First-principles data

When a neutral native Mo interstitial (Mo_i) in orthorhombic Mo1 O4 P1 (Cmcm, #63) (48-atom cell) is calculated with r2SCAN meta-GGA (remark: not the ground state; doubtful), the total magnetization of the cell is 18 μ_B and the largest local spin magnetic moment μ_spin is 1.968 μ_B.
When a Ta-for-Al substitution (Ta_Al) in chalcopyrite silver aluminum diselenide (1 in 8) is calculated with GAM, the total magnetization of the cell is 1.926 μ_B and the largest local spin magnetic moment μ_spin is 1.278 μ_B.
We ran DFT-LDA on a Cu-for-Ca substitution (Cu_Ca) in rhombohedral Ca1 Cl6 Li2 Mg1 (R3, #146) (1 in 4) and found that its total magnetization of the cell is 1 μ_B and its largest local spin magnetic moment μ_spin is 0.474 μ_B.
When a neutral vacancy on the Ti sublattice (V_Ti) in triclinic magnesium titanium trioxide (P-1, #2) (30-atom cell) is calculated with r2SCAN meta-GGA, the total magnetization of the cell is 4 μ_B and the largest local spin magnetic moment μ_spin is 1.258 μ_B.
We ran r2SCAN+D4 on a neutral vacancy on the Ba sublattice (V_Ba) in orthorhombic barium zinc oxysulfide (Pca2_1, #29) (32-atom cell) and found that its total magnetization of the cell is 2 μ_B and its largest local spin magnetic moment μ_spin is 0.427 μ_B.
When a neutral vacancy on the B sublattice (V_B) in orthorhombic B2 Ba1 Ga2 O7 (Cmcm, #63) (24-atom cell) is calculated with DFT-LDA, the total magnetization of the cell is 2.999 μ_B and the largest local spin magnetic moment μ_spin is 0.787 μ_B.
When a neutral vacancy on the Cu sublattice (V_Cu) in monoclinic Br2 Cu1 Fe1 I2 (C2, #5) (30-atom cell) is calculated with DFT (PBEsol) (remark: not the ground state), the total magnetization of the cell is 24 μ_B and the largest local spin magnetic moment μ_spin is 3.478 μ_B.
When a Te-for-I substitution (Te_I) (site 2 of 4) in orthorhombic molybdenum(III) iodide (Pmmn, #59) (1 in 24) is calculated with r2SCAN+rVV10, the total magnetization of the cell is 1 μ_B.
When In substituting for Zn in MgZnSi2O6 (C2/c) (1 in 4) is calculated with r2SCAN+D3(BJ), the total magnetization of the cell is 1 μ_B and the largest local spin magnetic moment μ_spin is 0.170 μ_B.
When a neutral Tl vacancy in RbTlS (C2/m) (36-atom cell) is calculated with r2SCAN meta-GGA, the total magnetization of the cell is 1 μ_B and the largest local spin magnetic moment μ_spin is 0.103 μ_B.
We ran HSE06 hybrid DFT on a neutral vacancy on the Al sublattice (V_Al) (site 3 of 4) in rhombohedral Al4 As7 In4 P1 (R3m, #160) (48-atom cell) (remark: doubtful) and found that its total magnetization of the cell is 1 μ_B.
We ran r2SCAN+D3(BJ)-ATM on Sb substituting for S (site 3 of 3) in HfS3 (P21/m) (1 in 24) and found that its total magnetization of the cell is 1 μ_B and its largest local spin magnetic moment μ_spin is 0.315 μ_B.
We ran DFT-LDA on a Bi-for-Ge substitution (Bi_Ge) in tetragonal Ge1 N4 Si1 Zn2 (I-4, #82) (1 in 4) (remark: doubtful: the moment doesn't fit the electron count, so bands are partly filled on this k-mesh) and found that its total magnetization of the cell is 0.777 μ_B and its largest local spin magnetic moment μ_spin is 0.078 μ_B.
We ran r2SCAN meta-GGA on a neutral vacancy on the N sublattice (V_N) (site 2 of 8) in monoclinic Al3 Ga4 In1 N8 (Cm, #8) (32-atom cell) and found that its total magnetization of the cell is 1 μ_B and its largest local spin magnetic moment μ_spin is 0.060 μ_B.
When a neutral vacancy on the Ca sublattice (V_Ca) in cubic dicalcium nitride hydride (Fd-3m, #227) (32-atom cell) is calculated with DFT (PBEsol), the total magnetization of the cell is 2 μ_B and the largest local spin magnetic moment μ_spin is 0.499 μ_B.
We ran r2SCAN+rVV10 on a Mn-for-Mg substitution (Mn_Mg) (10-fold site) in rhombohedral Au1 Mg4 Sn1 (R-3m, #166) (1 in 16) (remark: doubtful) and found that its total magnetization of the cell is 3.678 μ_B.
We ran r2SCAN meta-GGA on P substituting for O (site 1 of 3) in UO3 (P212121) (1 in 24) and found that its total magnetization of the cell is 1 μ_B and its largest local spin magnetic moment μ_spin is 0.749 μ_B.
When a neutral vacancy on the Al sublattice (V_Al) (site 4 of 6) in monoclinic Al6 As1 N1 P4 (Pm, #6) (48-atom cell) is calculated with DFT-LDA (remark: doubtful: the moment doesn't fit the electron count, so bands are partly filled on this k-mesh), the total magnetization of the cell is 0.663 μ_B and the largest local spin magnetic moment μ_spin is 0.158 μ_B.
When Zr substituting for Bi (site 4 of 5) in Bi5SbTe9 (P3m1) (1 in 15) is calculated with rVV10 (remark: doubtful), the total magnetization of the cell is 0.170 μ_B and the largest local spin magnetic moment μ_spin is 0.049 μ_B.
We ran DFT (PBEsol) on a S-for-Cl substitution (S_Cl) in tetragonal Br1 Cd1 Cl2 Cs1 (P4/mmm, #123) (1 in 12) and found that its total magnetization of the cell is 1 μ_B and its largest local spin magnetic moment μ_spin is 0.613 μ_B.
When a neutral vacancy on the P sublattice (V_P) (next to 4 Ga) in orthorhombic Ga5 In3 P2 Sb6 (Pmm2, #25) (32-atom cell) is calculated with r2SCAN+rVV10 (remark: doubtful), the total magnetization of the cell is 0.445 μ_B and the largest local spin magnetic moment μ_spin is 0.041 μ_B.
We ran HISS on a neutral Rb interstitial in Rb2CrF6 (Fm-3m) (36-atom cell) and found that its total magnetization of the cell is 9 μ_B and its largest local spin magnetic moment μ_spin is 2.513 μ_B.
We ran DFT-LDA on a Si-for-N substitution (Si_N) (site 1 of 3) in trigonal As3 Ga5 In1 N3 (P3m1, #156) (1 in 12) (remark: doubtful: the moment doesn't fit the electron count, so bands are partly filled on this k-mesh) and found that its total magnetization of the cell is 0.736 μ_B and its largest local spin magnetic moment μ_spin is 0.052 μ_B.
We ran HSE06 hybrid DFT on Br substituting for Se (next to 2 Au and 1 Mn) in MnAuSe4 (P2/m) (12.5% Br) and found that its total magnetization of the cell is 5.351 μ_B and its largest local spin magnetic moment μ_spin is 3.670 μ_B.
We ran optB88-vdW on a P-for-Te substitution (P_Te) (site 2 of 2) in orthorhombic ordered BaSe0.25Te0.75 (Pmmm, #47) (1 in 12) and found that its total magnetization of the cell is 1 μ_B and its largest local spin magnetic moment μ_spin is 0.548 μ_B.
We ran r2SCAN meta-GGA on H substituting for O (site 2 of 5) in Li4MoO5 (P-1) (1 in 20) and found that its total magnetization of the cell is 1 μ_B.
When Li substituting for Zn in a sheet of ZnIn2Se4 (1 in 4) is calculated with r2SCAN+D3(BJ) (remark: doubtful: the moment doesn't fit the electron count, so bands are partly filled on this k-mesh), the total magnetization of the cell is 0.601 μ_B and the largest local spin magnetic moment μ_spin is 0.111 μ_B.
We ran HSE06 hybrid DFT on a Co-for-Sn substitution (Co_Sn) in rock salt tin monotelluride (Fm-3m, #225) (1 in 16) and found that its total magnetization of the cell is 3 μ_B and its largest local spin magnetic moment μ_spin is 2.527 μ_B.
We ran DFT (PBEsol) on a neutral vacancy on the Br sublattice (V_Br) (next to 1 Br) in tetragonal Au1 Br7 Cs2 (I4/mmm, #139) (30-atom cell) and found that its total magnetization of the cell is 1 μ_B and its largest local spin magnetic moment μ_spin is 0.239 μ_B.
We ran r2SCAN meta-GGA on a Na-for-Ca substitution (Na_Ca) in cubic Ag1 Ca1 H6 Rh1 (F-43m, #216) (1 in 8) (remark: doubtful: the moment doesn't fit the electron count, so bands are partly filled on this k-mesh) and found that its total magnetization of the cell is 0.786 μ_B and its largest local spin magnetic moment μ_spin is 0.041 μ_B.
When a Ni-for-Zn substitution (Ni_Zn) in hexagonal zinc telluride (P6_422, #181) (1 in 12) is calculated with r2SCAN+rVV10 (remark: doubtful: the moment doesn't fit the electron count, so bands are partly filled on this k-mesh), the total magnetization of the cell is 1.86 μ_B and the largest local spin magnetic moment μ_spin is 1.134 μ_B.
We ran AM05 on Pt substituting for Ag in AgGeTaO5 (C2/c) (1 in 4) and found that its total magnetization of the cell is 1 μ_B and its largest local spin magnetic moment μ_spin is 0.714 μ_B.